We ran HSE06//r2SCAN+rVV10 on Si(111), with one H on each top Si atom, after replacing 2.6 H per nm² by I (1.15 nm² cell) (remark: r2SCAN+rVV10 missed its lab check on level shifts) and found that its E_vac(modified) − E_vac(unmodified), each relative to the potential deep in the slab is 0.44 eV.